Computed values

DFT (PBEsol) gives Ba2Pd [P4_2/mnm, no. 136] a calculated band gap of 0.00 eV.
HSE06 hybrid DFT predicts that SrCaTa4Si8O28 [P1, no. 1] has a calculated band gap of 5.50 eV.
GW (G0W0@r2SCAN) gives 2H-SiC [P63mc] a calculated band gap of 3.52 eV. As measured, SiC (P63mc) has a band gap of 3.3 eV (2H, 298 K, indirect, approximate).
HSE06 hybrid DFT gives SiO2 [Pm, no. 6] a calculated band gap of 7.55 eV. Experimentally, SiO2 (hexagonal, P3121) has a band gap of 8.9 eV (direct).
HSE06 hybrid DFT predicts that Be3SiAs2Te2 [I-42d, no. 122] has a calculated band gap of 1.59 eV.
DD-r2SCANH with spin-orbit coupling gives CsCuTeS3 [P2_13, no. 198] a calculated band gap of 3.18 eV. Experimentally, CsCuTeS3 (cubic) has a band gap of 2.15 eV.
PBE0 gives LuMgF5 [P2_1/c, no. 14] a calculated band gap of 10.02 eV.
r2SCAN+rVV10 predicts that AlSbSiB3N3Te [P3, no. 143] has a calculated band gap of 0.72 eV.
G0W0 with spin-orbit coupling predicts that Zn5SeS4 [I-4, no. 82] has a calculated band gap of 3.39 eV.
r2SCAN meta-GGA gives La4HfTiNb2O6N6 [P1, no. 1] a calculated band gap of 1.80 eV.
DD-r2SCANH with spin-orbit coupling gives Zn15In2P12 [C2/c, no. 15] a calculated band gap of 0.96 eV.
G0W0 with spin-orbit coupling predicts that Zn2GeS4 [I-42m, no. 121] has a calculated band gap of 4.01 eV.